First-principles data

formula  system  theory  remark  result
solid Ni(S2CNEt2)2  molecular crystal, space group P21/c, 2 formula units per primitive cell  rev-vdW-DF2  this method missed its lab check on differences between like compounds; melting and decomposition are ignored; this method overstates metal-organics' vapor pressures, on average over tenfold; this functional's sublimation energies depend on the pseudopotentials  log10 of the vapor pressure in Pa at 25 °C -10.4; log10 of the vapor pressure in Pa at 225 °C 0.9; log10 of the vapor pressure in Pa at 275 °C 2.4; log10 of the vapor pressure in Pa at 325 °C 3.7; sublimation temperature at 1 Torr vapor pressure 538 K
solid B3N3H12 (SMILES [BH2-]1[NH2+][BH2-][NH2+][BH2-][NH2+]1)  molecular crystal, space group Pbcm, 4 formula units per primitive cell  r²SCAN+rVV10//rev-vdW-DF2  the same calculation in rev-vdW-DF2 missed its lab check on differences between like compounds; melting and decomposition are ignored  log10 of the vapor pressure in Pa at 25 °C -5.9; log10 of the vapor pressure in Pa at 175 °C 1.0; log10 of the vapor pressure in Pa at 225 °C 2.4; log10 of the vapor pressure in Pa at 275 °C 3.5; sublimation temperature at 1 Torr vapor pressure 489 K